Compound  Space group  observed  Theory  Remark  Result
MgCu2SnSe4  #31  -  PET-OMat-S (machine-learned potential)  -  G_VRH 19.76 GPa; Hill Young's modulus EH 52.69 GPa; Poisson's ratio (Voigt–Reuss–Hill average) 0.333; longitudinal sound velocity vl (polycrystalline) 4.007 km/s; vt (polycrystal) 2.003 km/s; elastic-constant Debye temperature TD 229.7 K
Rb2Bi2O5  #1  -  DFT (PBEsol)  doubtful: a reported test of magnetic order or of stability may not show what is said of it  G_VRH 14.31 GPa; Hill Young's modulus EH 36.33 GPa
Cd2SnS2Se  P3m1  -  PET-OMat-S (machine-learned potential)  -  G_VRH 24.29 GPa; Hill Young's modulus EH 63.87 GPa; c11 87.90 GPa; c12 43.24 GPa; c13 40.65 GPa; c33 93.00 GPa
caesium lead bromide (CsPbBr3)  #63  CsPbBr3 (Pnma): Young's modulus 15.8 GPa  r2SCAN meta-GGA  -  G_VRH 7.18 GPa; Hill Young's modulus EH 18.91 GPa; Poisson's ratio (Voigt–Reuss–Hill average) 0.317; longitudinal sound velocity vl (polycrystalline) 2.324 km/s; vt (polycrystal) 1.204 km/s; elastic-constant Debye temperature TD 118.4 K
NbAu  #123  -  PET-OMat-S (machine-learned potential)  -  G_VRH 69.77 GPa; Hill Young's modulus EH 184.7 GPa; c11 243.5 GPa; c12 132.3 GPa; c13 139.2 GPa; c33 263.6 GPa
CsRbPdH4  P-4n2  -  r2SCAN meta-GGA  -  G_VRH 5.32 GPa; Hill Young's modulus EH 14.10 GPa; alloy formation enthalpy from the P42/mnm parent compounds Cs2PdH4 and Rb2PdH4 7.047 meV/atom; Poisson's ratio (Voigt–Reuss–Hill average) 0.325; longitudinal sound velocity vl (polycrystalline) 2.452 km/s; vt (polycrystal) 1.250 km/s
CsRbCaCl4  #107  -  PET-MAD-S 1.6 (machine-learned potential)  -  G_VRH 8.97 GPa; Hill Young's modulus EH 23.31 GPa; c11 46.36 GPa; c12 5.67 GPa; c13 8.66 GPa; c33 36.53 GPa
Ta2RuNiSn2  #122  -  MACE-MPA-0 (machine-learned potential)  -  G_VRH 56.48 GPa; Hill Young's modulus EH 153.8 GPa; c11 276.0 GPa; c12 145.3 GPa; c13 136.3 GPa; c33 272.5 GPa